Calculated properties

* gaseous P(O)H, name: hydridooxophosphorus: G0W0@ωB97X-D3(BJ)//ωB97X-D3(BJ) binding energy of occupied level 1, counted from the highest, with levels of like energy grouped 10.4 eV, binding energy of occupied level 2, counted from the highest, with levels of like energy grouped 13.6 eV, binding energy of occupied level 3, counted from the highest, with levels of like energy grouped 15.0 eV, binding energy of occupied level 4, counted from the highest, with levels of like energy grouped 19.5 eV
* gaseous GeMe3(dmae), name: (2-dimethylaminoethoxy)trimethylgermane: G0W0@ωB97X-D3(BJ)//ωB97X-D3(BJ) binding energy of occupied level 1, counted from the highest, with levels of like energy grouped 8.6 eV, binding energy of occupied level 2, counted from the highest, with levels of like energy grouped 9.5 eV, binding energy of occupied level 3, counted from the highest, with levels of like energy grouped 10.1 eV, binding energy of occupied level 4, counted from the highest, with levels of like energy grouped 10.8 eV, binding energy of occupied level 5, counted from the highest, with levels of like energy grouped 12.5 eV, binding energy of occupied level 6, counted from the highest, with levels of like energy grouped 12.9 eV
* gaseous PdCp(NH2), name: amido(cyclopentadienyl)palladium: G0W0@ωB97X-D3(BJ)//ωB97X-D3(BJ) (remark: not checked against measurements) binding energy of occupied level 1, counted from the highest, with levels of like energy grouped 7.5 eV, binding energy of occupied level 2, counted from the highest, with levels of like energy grouped 8.3 eV, binding energy of occupied level 3, counted from the highest, with levels of like energy grouped 8.8 eV, binding energy of occupied level 4, counted from the highest, with levels of like energy grouped 9.5 eV, binding energy of occupied level 5, counted from the highest, with levels of like energy grouped 10.0 eV, binding energy of occupied level 6, counted from the highest, with levels of like energy grouped 10.4 eV
* gaseous FeCpH(CO)2, name: dicarbonyl(cyclopentadienyl)hydridoiron: G0W0@ωB97X-D3(BJ)//ωB97X-D3(BJ) (remark: not checked against measurements) binding energy of occupied level 1, counted from the highest, with levels of like energy grouped 8.1 eV, binding energy of occupied level 2, counted from the highest, with levels of like energy grouped 8.2 eV, binding energy of occupied level 3, counted from the highest, with levels of like energy grouped 8.9 eV, binding energy of occupied level 4, counted from the highest, with levels of like energy grouped 9.8 eV, binding energy of occupied level 5, counted from the highest, with levels of like energy grouped 10.4 eV, binding energy of occupied level 6, counted from the highest, with levels of like energy grouped 13.5 eV
* gaseous SbClBr, name: bromochloroantimony: G0W0@ωB97X-D3(BJ)//ωB97X-D3(BJ) (remark: not checked against measurements) binding energy of occupied level 1, counted from the highest, with levels of like energy grouped 8.4 eV, binding energy of occupied level 2, counted from the highest, with levels of like energy grouped 10.8 eV, binding energy of occupied level 3, counted from the highest, with levels of like energy grouped 11.0 eV, binding energy of occupied level 4, counted from the highest, with levels of like energy grouped 11.0 eV, binding energy of occupied level 5, counted from the highest, with levels of like energy grouped 11.2 eV, binding energy of occupied level 6, counted from the highest, with levels of like energy grouped 11.4 eV
* gaseous Ag(PH3), name: (phosphine)silver: G0W0@ωB97X-D3(BJ)//ωB97X-D3(BJ) (remark: not checked against measurements) binding energy of occupied level 1, counted from the highest, with levels of like energy grouped 5.7 eV, binding energy of occupied level 2, counted from the highest, with levels of like energy grouped 10.2 eV, binding energy of occupied level 3, counted from the highest, with levels of like energy grouped 10.4 eV, binding energy of occupied level 4, counted from the highest, with levels of like energy grouped 11.4 eV, binding energy of occupied level 5, counted from the highest, with levels of like energy grouped 12.8 eV, binding energy of occupied level 6, counted from the highest, with levels of like energy grouped 14.7 eV
* gaseous VMe3, name: trimethylvanadium: G0W0@ωB97X-D3(BJ)//ωB97X-D3(BJ) (remark: not checked against measurements) binding energy of occupied level 1, counted from the highest, with levels of like energy grouped 8.6 eV, binding energy of occupied level 2, counted from the highest, with levels of like energy grouped 9.4 eV, binding energy of occupied level 3, counted from the highest, with levels of like energy grouped 9.6 eV, binding energy of occupied level 4, counted from the highest, with levels of like energy grouped 10.4 eV, binding energy of occupied level 5, counted from the highest, with levels of like energy grouped 10.4 eV, binding energy of occupied level 6, counted from the highest, with levels of like energy grouped 13.4 eV
* gaseous GaMe2(PH3), name: dimethyl(phosphine)gallium: G0W0@ωB97X-D3(BJ)//ωB97X-D3(BJ) (remark: not checked against measurements) binding energy of occupied level 1, counted from the highest, with levels of like energy grouped 6.1 eV, binding energy of occupied level 2, counted from the highest, with levels of like energy grouped 9.2 eV, binding energy of occupied level 3, counted from the highest, with levels of like energy grouped 9.6 eV, binding energy of occupied level 4, counted from the highest, with levels of like energy grouped 10.4 eV, binding energy of occupied level 5, counted from the highest, with levels of like energy grouped 10.6 eV, binding energy of occupied level 6, counted from the highest, with levels of like energy grouped 13.3 eV
* gaseous GeH2(NCMe), name: (acetonitrile)dihydridogermanium: G0W0@ωB97X-D3(BJ)//ωB97X-D3(BJ) binding energy of occupied level 1, counted from the highest, with levels of like energy grouped 7.7 eV, binding energy of occupied level 2, counted from the highest, with levels of like energy grouped 10.2 eV, binding energy of occupied level 3, counted from the highest, with levels of like energy grouped 13.8 eV, binding energy of occupied level 4, counted from the highest, with levels of like energy grouped 13.8 eV, binding energy of occupied level 5, counted from the highest, with levels of like energy grouped 17.1 eV, binding energy of occupied level 6, counted from the highest, with levels of like energy grouped 17.4 eV
* gaseous Nb(O)H, name: hydridooxoniobium: G0W0@ωB97X-D3(BJ)//ωB97X-D3(BJ) (remark: not checked against measurements) binding energy of occupied level 1, counted from the highest, with levels of like energy grouped 7.6 eV, binding energy of occupied level 2, counted from the highest, with levels of like energy grouped 8.0 eV, binding energy of occupied level 3, counted from the highest, with levels of like energy grouped 10.4 eV, binding energy of occupied level 4, counted from the highest, with levels of like energy grouped 10.6 eV, binding energy of occupied level 5, counted from the highest, with levels of like energy grouped 12.3 eV, binding energy of occupied level 6, counted from the highest, with levels of like energy grouped 12.4 eV
* gaseous CoCp(NH3), name: ammine(cyclopentadienyl)cobalt: G0W0@ωB97X-D3(BJ)//ωB97X-D3(BJ) (remark: not checked against measurements) binding energy of occupied level 1, counted from the highest, with levels of like energy grouped 5.8 eV, binding energy of occupied level 2, counted from the highest, with levels of like energy grouped 6.3 eV, binding energy of occupied level 3, counted from the highest, with levels of like energy grouped 6.5 eV, binding energy of occupied level 4, counted from the highest, with levels of like energy grouped 7.3 eV, binding energy of occupied level 5, counted from the highest, with levels of like energy grouped 7.5 eV, binding energy of occupied level 6, counted from the highest, with levels of like energy grouped 7.9 eV
* gaseous RuCp(allyl), name: (allyl)(cyclopentadienyl)ruthenium: G0W0@ωB97X-D3(BJ)//ωB97X-D3(BJ) (remark: not checked against measurements) binding energy of occupied level 1, counted from the highest, with levels of like energy grouped 7.0 eV, binding energy of occupied level 2, counted from the highest, with levels of like energy grouped 7.3 eV, binding energy of occupied level 3, counted from the highest, with levels of like energy grouped 7.8 eV, binding energy of occupied level 4, counted from the highest, with levels of like energy grouped 8.4 eV, binding energy of occupied level 5, counted from the highest, with levels of like energy grouped 9.7 eV, binding energy of occupied level 6, counted from the highest, with levels of like energy grouped 10.0 eV